First-principles data

Task: estimate the r²SCAN result for hexagonal BeNi4Zr (P6/mmm) (partner: Ru(0001)).
Answer: work of adhesion Wad on Ru(0001) (r2SCAN) 4.95 J/m² and wetting ratio Wad/2γ with Ru(0001) (r²SCAN) 0.88